Calculated properties

compound, system, theory, remark, result
Si diffusion in bulk Cu, -, DFT (r2SCAN), this method missed its lab check, sum of migration energy and any defect formation energy 1.81 eV
Nb diffusion in fcc Rh (bulk), -, RPBE, the same calculation in r2SCAN missed its lab check, sum of migration energy and any defect formation energy 3.43 eV
Pt grain-boundary diffusion in the (11-21)[1-100] symmetric tilt GB of HCP Ru, -, DFT (PBEsol), the same calculation in r2SCAN missed its lab check, "Q ∥ [1-100] (incl. any defect formation) 3.51 eV; Q ∥ [11-2-6] (incl. any defect formation) 3.51 eV; change in diffusion activation energy from bulk to boundary (direction of lowest activation energy) -1.83 eV; Q_gb − Q_v + E_seg (minimum over directions, E_seg < 0 for segregation) -1.97 eV"
GB diffusion of Ti in the Σ5 (310)[001] symmetric tilt GB of fcc Ir, -, DFT (r2SCAN), this method missed its lab check; may depend on the cell's width, "Q ∥ [1-30] (incl. any defect formation) 2.56 eV; change in diffusion activation energy from bulk to boundary (direction of lowest activation energy) -1.92 eV; Q_gb − Q_v + E_seg (minimum over directions, E_seg < 0 for segregation) -2.16 eV"
Mn diffusion along the Σ3 (112)[1-10] symmetric tilt grain boundary in bcc Mo, -, RPBE, the same calculation in r2SCAN missed its lab check, "Q ∥ [1-10] (incl. any defect formation) 3.63 eV; Q ∥ [11-1] (incl. any defect formation) 3.62 eV; change in diffusion activation energy from bulk to boundary (direction of lowest activation energy) -0.20 eV; Q_gb − Q_v + E_seg (minimum over directions, E_seg < 0 for segregation) -0.31 eV"
aluminum interfacial diffusion at the coincidence-lattice interface of Rh(111) against Si3N4(0001) in its β phase, "matched at 25:3 surface cells, rotated by 30°, Si3N4 strained by 2% and 2%", DFT (r2SCAN), this method missed its lab check; an idealized interface, "Q ∥ [-101] (incl. any defect formation) 2.59 eV; Q ∥ [1-21] (incl. any defect formation) 2.59 eV; change in diffusion activation energy from bulk to boundary (direction of lowest activation energy) -0.87 eV; Q_gb − Q_v + E_seg (minimum over directions, E_seg < 0 for segregation) -1.23 eV"
P diffusion along the coincidence interface of Mo(001) with TiN(001), "matched at 8:9 surface cells, rotated by 45°, TiN strained by -0.7% and -0.7%", DFT (PBEsol), the same calculation in r2SCAN missed its lab check; an idealized interface, "Q ∥ [010] (incl. any defect formation) 3.30 eV; Q ∥ [-100] (incl. any defect formation) 3.30 eV; change in diffusion activation energy from bulk to boundary (direction of lowest activation energy) -0.61 eV; Q_gb − Q_v + E_seg (minimum over directions, E_seg < 0 for segregation) -3.05 eV"